Calculated properties

When an Au substitutional on Pd (Au_Pd) (9-fold site) in Ga2Pd5Ba [Immm, orthorhombic] (1 in every 20 substituted) is calculated with SOGGA, the density of states within about 0.4 eV of the Fermi energy is 0.346 states/eV per atom.
We ran GGA-PBEsol on an O substitutional on B (O_B) in Al3Fe5B2 [P4/mbm, tetragonal] (dopant: O, 12.5%) and found that its cell length a is 8.594 Å, its unit-cell parameter c is 2.754 Å, its ⟨d⟩ from the doped site to its 6 NNs is 1.942 Å and its atomic volume change ΔΩ/Ω0 is 0.200 %.
When Mn3Nb2Ti(110) surface [P4/mmm, tetragonal] (4.2-Å-thick slab) is calculated with GGA-PBEsol, the net magnetization is 0.61 μ_B/atom.
We ran r²SCAN on Tl4HgS2 [P-1, triclinic] and found that its calculated min. direct gap is 1.239 eV.
When a (100) film of La2Pd2Sn (about 12 Å thick (on the ordered crystal's own axes), with Lu for the outermost La) is calculated with HSE, the WF is 3.30 eV.
When a C substitutional on B (C_B) in Ru3DyB2 [P6/mmm, hexagonal] (1 in every 12 substituted) is calculated with r²SCAN, the substitutional energy is 0.95 eV.
We ran r²SCAN+D3(BJ)-ATM on the (11-20) surface of InAl3As2Sb2 [R3m] (4.3 Å film) and found that its surface energy per unit area is 0.61 J/m^2.
We ran mBEEF on Ag5HfMg4(101) surface [P4/mmm, tetragonal] (12.5-Å-thick slab) and found that its density of states within about 0.2 eV of the Fermi energy is 0.476 states/eV per atom.
When Ni2Co3O8 [C2/m, monoclinic] is calculated with r²SCAN, the shortest nearest-neighbor distance is 1.819 Å.
When an As substitutional on Te (As_Te) (6-fold site) in AgTeO3 [P2_1/m, monoclinic] (1 in every 8 substituted) is calculated with r²SCAN, the substitutional energy is 0.04 eV.
We ran r²SCAN on a Ge substitutional on Si (Ge_Si) in Pd4Si [Fdd2, orthorhombic] (dopant: Ge, 12.5%) (remark: doubtful: the cells may differ in a second way, such as a distortion that only some of them made, so their differences needn't come from the stated change) and found that its ⟨d⟩ from the doped site to its 8 NNs is 2.519 Å and its atomic volume change ΔΩ/Ω0 is -2.268 %.
When an As substitutional on P (As_P) (site 3 of 3) in Al4InP3Sb2 [Cm, monoclinic] (1 in every 9 substituted) is calculated with r²SCAN, the cell length a is 13.58 Å, the cell length b is 4.139 Å, the unit-cell parameter c is 10.12 Å, the ⟨d⟩ from the doped site to its 4 NNs is 2.482 Å and the atomic volume change ΔΩ/Ω0 is 0.756 %.
We ran MS-B86bl on SnSeTe(010) surface [Pnma, orthorhombic] (6.0-Å-thick slab) and found that its electron affinity (EA) is 4.39 eV.
When Zr2Al3 [Fdd2] is calculated with PET-OMat-S (machine-learned potential), the V/N is 18.8 Å3/atom.
We ran LDA on the (11-20) surface of LaIrZn [P-6m2] (8.6 Å film) and found that its density of states within about 0.2 eV of the Fermi energy is 0.491 states/eV per atom.
When Sc6ON4 [C2/m, monoclinic] is calculated with r²SCAN, the enthalpy of formation is -2.23 eV/atom.